[harmonic transition-state theory on rev-vdW-DF2] reaction MoCp2Cl2* + Zn* → MoCp2Cl* + ZnCl* on Mo(110) (remark: this method missed its lab check on barriers; an adsorbate's ring lies on the surface, and has nearly left its metal; the barrier may be far too high, as the path may not begin at the reactant's lowest pose; DFT didn't follow the whole path): log10 k_b (s⁻¹ per site, unit coverages) at 300 °C = -25.5